GdW2O6N in Pa-3 by HSE06, on the structure from r2SCAN -> high-frequency dielectric constant 2.86
Na₁₄Cu₇Ti₅Sn₂O₂₈ in #2 by HSE06, on the structure from r2SCAN+U -> high-frequency dielectric constant 3.89
TaVO₅ in #62 by r2SCAN+U -> high-frequency dielectric constant 4.38
ZnAl3SiN5 in Cm by r²SCAN -> high-frequency dielectric constant 4.55, lowest Γ-point optical vibrational wavenumber 150 cm-1, maximum zone-center phonon frequency with LO-TO splitting 1016 cm-1, average frequency of the IR-active modes 535 cm-1
Al₂Zr₅O₁₃ in #10 by r2SCANh -> high-frequency dielectric constant 2.89, lowest Γ-point optical vibrational wavenumber 34 cm-1, maximum zone-center phonon frequency with LO-TO splitting 1140 cm-1
SrAl₂O(BO₃)₂ in #155 by PBE0 -> high-frequency dielectric constant 2.31, lowest Γ-point optical vibrational wavenumber 44 cm-1, maximum zone-center phonon frequency with LO-TO splitting 1426 cm-1
ScMg₃Al₅C₆ in #157 by r2SCANh -> high-frequency dielectric constant 7.58, lowest Γ-point optical vibrational wavenumber 155 cm-1, maximum zone-center phonon frequency with LO-TO splitting 815 cm-1
ilmenite TiSnO₃ by r2SCANh -> high-frequency dielectric constant 4.87, lowest Γ-point optical vibrational wavenumber 76 cm-1, maximum zone-center phonon frequency with LO-TO splitting 758 cm-1
Pb₂TiPoO₆ in #12 by HSE06 -> high-frequency dielectric constant 6.84, lowest Γ-point optical vibrational wavenumber -202 cm-1, maximum zone-center phonon frequency with LO-TO splitting 730 cm-1
Li₂CaSn₂Te₄ in #160 by r2SCANh -> high-frequency dielectric constant 11.53, lowest Γ-point optical vibrational wavenumber 14 cm-1, maximum zone-center phonon frequency with LO-TO splitting 340 cm-1
BaYZrN₃ in #15 by HSEsol -> high-frequency dielectric constant 6.56, lowest Γ-point optical vibrational wavenumber 57 cm-1, maximum zone-center phonon frequency with LO-TO splitting 781 cm-1
La₂NiO₄ in #138 by HSE06, on the structure from r2SCAN+U -> high-frequency dielectric constant 4.60
LiBiTe2 in I41/amd by r²SCAN -> high-frequency dielectric constant 38.52
monoclinic FeNbO₄ in #13 by HSE06, on the structure from r2SCAN+U -> high-frequency dielectric constant 5.61
CaNbO2N in Pmc21 by r²SCAN -> high-frequency dielectric constant 6.31, lowest Γ-point optical vibrational wavenumber 104 cm-1, maximum zone-center phonon frequency with LO-TO splitting 978 cm-1
Cr₂Ti₂O₇ in #2 by HSEsol -> high-frequency dielectric constant 5.34, lowest Γ-point optical vibrational wavenumber 160 cm-1, maximum zone-center phonon frequency with LO-TO splitting 903 cm-1, static birefringence 1.13, wavenumber of the lowest infrared-active vibration 179 cm-1
AcZrNbO₆ in #33 by PBE0 -> high-frequency dielectric constant 4.38, lowest Γ-point optical vibrational wavenumber 55 cm-1, maximum zone-center phonon frequency with LO-TO splitting 835 cm-1
BaZn3O4 in Cmc21 by r²SCAN -> high-frequency dielectric constant 4.19, lowest Γ-point optical vibrational wavenumber 53 cm-1, maximum zone-center phonon frequency with LO-TO splitting 649 cm-1, average frequency of the IR-active modes 199 cm-1
Bi₂RuTe₄ in #166 by r²SCAN -> high-frequency dielectric constant 36.09
H-type La₂Si₂O₇ in #2 by r2SCAN0 -> high-frequency dielectric constant 3.19, lowest Γ-point optical vibrational wavenumber 52 cm-1, maximum zone-center phonon frequency with LO-TO splitting 1090 cm-1
r-BN in R3m by r²SCAN -> high-frequency dielectric constant 3.72, lowest Γ-point optical vibrational wavenumber 778 cm-1, maximum zone-center phonon frequency with LO-TO splitting 1617 cm-1, average frequency of the IR-active modes 1255 cm-1 [observed: BN (cubic, F-43m): electronic permittivity = 4.5 (300 K)]
ZrMoO₅ in #129 by r²SCAN -> high-frequency dielectric constant 3.99
Rb4LiSn8TeBr3Cl16 in P1 by HSEsol -> high-frequency dielectric constant 3.91, lowest Γ-point optical vibrational wavenumber 20 cm-1, maximum zone-center phonon frequency with LO-TO splitting 397 cm-1
zircon (ZrSiO₄) by PBE0 -> high-frequency dielectric constant 3.66, lowest Γ-point optical vibrational wavenumber 146 cm-1, maximum zone-center phonon frequency with LO-TO splitting 1111 cm-1 [observed: electronic permittivity = 3.84 (zircon, at optical frequencies, approximate)]
Bi₂Si₂O₇ in #227 by HSE06 -> high-frequency dielectric constant 4.99, lowest Γ-point optical vibrational wavenumber -67 cm-1, maximum zone-center phonon frequency with LO-TO splitting 726 cm-1
Li₂TiO₃ in #15 by HSE06 -> high-frequency dielectric constant 4.40, lowest Γ-point optical vibrational wavenumber 61 cm-1, maximum zone-center phonon frequency with LO-TO splitting 824 cm-1
BiMgSiS₄ in #126 by r²SCAN -> high-frequency dielectric constant 5.69, lowest Γ-point optical vibrational wavenumber 39 cm-1, maximum zone-center phonon frequency with LO-TO splitting 552 cm-1, wavenumber of the lowest infrared-active vibration 47 cm-1, static birefringence 1.54
WO₃ in #157 by r²SCAN -> high-frequency dielectric constant 4.74, lowest Γ-point optical vibrational wavenumber 78 cm-1, average frequency of the IR-active modes 222 cm-1 [observed: WO3 (P21/c): electronic permittivity = 5 (300 K)]
LuAu₂ScSe₂S₂ in #26 by r2SCANh -> high-frequency dielectric constant 7.56, lowest Γ-point optical vibrational wavenumber 33 cm-1, maximum zone-center phonon frequency with LO-TO splitting 365 cm-1
ScAl₁₃N₁₄ in #143 by r²SCAN -> high-frequency dielectric constant 4.38, lowest Γ-point optical vibrational wavenumber 219 cm-1, maximum zone-center phonon frequency with LO-TO splitting 908 cm-1, average frequency of the IR-active modes 617 cm-1
BaLaScZrO₆ in #4 by r²SCAN -> high-frequency dielectric constant 4.54, lowest Γ-point optical vibrational wavenumber 87 cm-1, maximum zone-center phonon frequency with LO-TO splitting 738 cm-1, average frequency of the IR-active modes 163 cm-1
FeVO₄ in #12 by HSE06, on the structure from r2SCAN+U -> high-frequency dielectric constant 5.52